First-principles data

Within PBE+D3(BJ), Ga2SeS (P3m1, #156) is found to have a bulk elastic modulus of 33 GPa. Within rigid-ion Morse (force field), MgZnSnO4 (Imma, #74) is found to have a bulk elastic modulus of 146 GPa.